{"compound": "Ti3Zn2Ga", "space_group": "Cmmm", "method": "DFT (PBEsol)", "shear modulus [GPa]": 54, "Young's modulus of elasticity [GPa]": 142}
{"compound": "zircon-type scandium vanadate", "space_group": "I4_1/amd", "method": "r2SCAN+rVV10", "shear modulus [GPa]": 50, "Young's modulus of elasticity [GPa]": 138}
{"compound": "Fe7PtN2", "space_group": "Fm-3m", "method": "r2SCAN meta-GGA", "shear modulus [GPa]": 82, "Young's modulus of elasticity [GPa]": 219}
{"compound": "La2Al3Sn", "space_group": "Pmm2", "method": "r2SCAN meta-GGA", "shear modulus [GPa]": 49, "Young's modulus of elasticity [GPa]": 118}